Within r²SCAN+rVV10, RbSc7Ta2B16O2 in #10 (remark: with most of the surface rearranged) is found to have a surface area fraction of the dominant form on the equilibrium crystal shape of 96 %.
Sc2Zr3GeS10 in C2/m was studied in r2SCAN meta-GGA, where its surface area fraction of the dominant form on the equilibrium crystal shape equals 78 %, its flatness of the equilibrium crystal shape equals 7.32, its elongation of the Wulff shape equals 1.02 and its formation energy at a particle size of 5 nm equals -1.638 eV per atom.
CsZr27Bi18N18 in P3m1 was studied in r2SCAN meta-GGA, where its surface area fraction of the dominant form on the equilibrium crystal shape equals 78 %, its flatness of the equilibrium crystal shape equals 7.49, its elongation of the Wulff shape equals 1 and its formation energy at a particle size of 5 nm equals -1.122 eV per atom.
Within r²SCAN+rVV10, Cs3Pd3In4Ga in P-6m2 is found to have a surface area fraction of the dominant form on the equilibrium crystal shape of 65 % and an elongation of the Wulff shape of 1.
Within r2SCAN meta-GGA, Sc4C2SBr in #187 is found to have a surface area fraction of the dominant form on the equilibrium crystal shape of 55 %, an elongation of the Wulff shape of 1 and a formation energy at a particle size of 5 nm of -1.249 eV per atom.
Ba5Sc2NbO9Br2 in P4mm was studied in r2SCAN meta-GGA, where its surface area fraction of the dominant form on the equilibrium crystal shape equals 86 %, its flatness of the equilibrium crystal shape equals 10.70 and its elongation of the Wulff shape equals 1.
CdSe3I2 in P-1 was studied in r2SCAN meta-GGA, where its surface area fraction of the dominant form on the equilibrium crystal shape equals 37 %.
Within r2SCAN meta-GGA, CsRb2Bi2Ta3O12 in #166 is found to have a surface area fraction of the dominant form on the equilibrium crystal shape of 77 %, a flatness of the equilibrium crystal shape of 6.29, an elongation of the Wulff shape of 1 and a formation energy at a particle size of 5 nm of -2.360 eV per atom.
Within r2SCAN meta-GGA, NaLi2VSi4O12 in P-1 is found to have a surface area fraction of the dominant form on the equilibrium crystal shape of 81 %.
KZr10O2N9 in R-3m was studied in r2SCAN meta-GGA, where its surface area fraction of the dominant form on the equilibrium crystal shape equals 60 %, its elongation of the Wulff shape equals 1, its Wulff shape sphericity Ψ equals 0.65 and its formation energy at a particle size of 5 nm equals -1.969 eV per atom.